First-principles data

Compound; Symmetry; Case; Functional; Remark; Result
Zr₂Ti₃C₅; R3̄m; neutral O interstitial defect (Oᵢ), relative to the pure elements, supercell of 40 atoms; r2SCAN+D3(BJ)-ATM; -; energy of formation 0.91 eV
Rb₃CrH₆; Fm3̄m; -; DFT-r2SCAN; -; largest atomic spin magnetic moment 2.091 μB
Ir₈Rh; I4/mmm; -; DFT-r2SCAN; -; cell volume per atom 14.1 A^3/atom
Rb2FeSe2O6; R-3m; In substituting for Fe, 1 in 4; DFT-r2SCAN; -; "total spin moment per cell 11 μB; largest atomic spin magnetic moment 3.378 μB"
PbMn2Cl6; P-31m; (11-20) surface, 9.7 Å film; DFT-HSE06; -; largest atomic spin magnetic moment 4.622 μB
Mg2Y3Au2AgIn; Cm; Pt substituting for Au, 1 in 6; r2SCAN+SOC; doubtful: it includes the strain energy of another functional's geometry; ΔE_sub -0.62 eV
Zr₃Au₂In; P4/mmm; Ti-on-Zr substitution (Ti_Zr) (next to 4 Au, 4 In and 4 Zr), substituted fraction x = 1/12; DFT-HSE06; -; ΔE_sub 0.50 eV
Mg₃Au₂In; P4/mmm; (110) surface, t_film = 9.4 Å; DFT-r2SCAN; -; N(E) within ~0.2 eV of E_F 0.351 states/eV per atom
MgLaInSiO6; I-4; -; WC; doubtful: the cell and its end members may not have kept one structure; mixing enthalpy with respect to I4/m MgLa₂SiO₆ and I4/m MgIn₂SiO₆ 7.841 meV/atom
Nb₂Mn₃Si; P6₃/mmc; -; DFT-PBEsol; -; net magnetic moment μ 0.44 μB per atom
AgCuZnGeTe₄; I4̄; Cd-on-Zn substitution (Cd_Zn), substituted fraction x = 1/5; AM05; -; N(E) within ~0.4 eV of E_F 0.181 states/eV per atom
Mg₂RuSn; P6₃/mmc; -; DFT-HSE06; -; N(E) within ~0.2 eV of E_F 0.491 states/eV per atom
pyrochlore Ca₂Ta₂O₇; -; Ag-on-Ca substitution (Ag_Ca), substituted fraction x = 1/8; optB88-vdW; -; "computed max. energy gap near E_F 2.042 eV; computed HOMO-LUMO gap 0.170 eV"
Ge2SSe3; Cm; As substituting for Se (site 3 of 3), 8.33% As; DFT (LDA); -; "total spin moment per cell 1 μB; largest atomic spin magnetic moment 0.270 μB"
Ba₃Sr₃La₂In₈; I4/mmm; -; DFT-PBEsol; -; E_f -0.46 eV/atom
CaCu₂In; Pmma; neutral In vacancy (V_In), relative to the pure elements, supercell of 32 atoms; DFT-HSE06; doubtful: it includes the strain energy of another functional's geometry; energy of formation 1.48 eV